Simulation summary

Q: What does DFT (PBEsol) give for the (010) surface of Zr2N2O [C2/m] (8.5 Å film)?
A: The electron affinity is 3.3 eV.

Task: estimate the r2SCAN+SOC result for Te substituting for P (site 2 of 6) in WMo3P6As2 [Cm] (1 in 18) (remark: doubtful: it includes the strain energy of another functional's geometry).
Answer: substitution energy 2.5 eV

Task: estimate the OFR2 result for Cu1 Fe2 Hf2 [C2/c] (remark: doubtful: it includes the strain energy of another functional's geometry).
Answer: formation energy -0.1 eV/atom

Q: What does hybrid DFT (HSE06) give for the (001) surface of VW2 [I4/mmm] (4.6 Å film)?
A: The theoretical band gap is 0.0 eV.

Q: What does r2SCAN+SOC give for Ir1 K1 Se2 [R-3m]?
A: The mean electron effective mass is 0.36 m_e.

Task: estimate the hybrid DFT (HSE06) result for Ag1 Rb1 S3 (0 0 1) [C2/c] (10.5-Å-thick slab).
Answer: mean distance to the nearest neighbour 2.384 Å, distance between the film's outermost nuclei 9.768 Å and shortest distance between two atoms 2.070 Å

Task: estimate the DFT (PBEsol) result for Co1 Ge1 Mn1 (10-10) [P-62m] (10.5-Å-thick slab).
Answer: net magnetic moment 1.3 μB/atom

Q: What does DFT (r2SCAN) give for Ge2 Pd1 Zr2 [P4/mbm]?
A: The density of states within about 0.4 eV of the Fermi level is 0.430 states/eV per atom.

Task: estimate the DFT (r2SCAN) result for Cd1 Ge1 O3 (0 0 1) [C2/c] (5.3-Å-thick slab).
Answer: electron affinity 4.4 eV

Task: estimate the rVV10 result for GeSeTe [C2/m].
Answer: density of states within about 0.2 eV of the Fermi level 0.418 states/eV per atom

Q: What does r2SCAN+rVV10 give for the (11-20) surface of CaZnGe [P63/mmc] (6.4 Å film)?
A: The work function is 4.2 eV.

Task: estimate the hybrid DFT (HSE06) result for Eu1 Pd3 [Pm-3m] (remark: doubtful: it includes the strain energy of another functional's geometry).
Answer: formation energy -0.6 eV/atom

Task: estimate the DFT (r2SCAN) result for Ti-site Mo (MoTi) (site 2 of 2) in La4 O12 Ti3 [R-3] (substituted fraction x = 1/6).
Answer: substitution energy 4.6 eV

Task: estimate the DFT (PBEsol) result for Y-site Ta (TaY) (site 2 of 3) in monoclinic Y2O3 (substituted fraction x = 1/18).
Answer: net spin moment of the cell 2 μB

Task: estimate the DFT (PBEsol) result for ordered SrMg0.5Zn0.5 (1 1 0) [Fm-3m] (11.2-Å-thick slab).
Answer: work function 2.8 eV

Task: estimate the DFT (r2SCAN) result for Co1 Ir2 Zn1 (1 0 0) [I-4m2] (9.2-Å-thick slab) (remark: doubtful).
Answer: density of states within about 0.2 eV of the Fermi level 0.770 states/eV per atom and spin polarisation near the Fermi level -16.28 %